First-principles data

Task: estimate the r2SCAN+SOC result for a (100) slab of MgPtIn in I4mm, No. 107 (8.7-Å-thick slab).
Answer: work function 3.91 eV

Task: estimate the SCAN+rVV10 result for the (110) surface of SrPdTe in I41md (9.4 Å film).
Answer: ionization energy 3.80 eV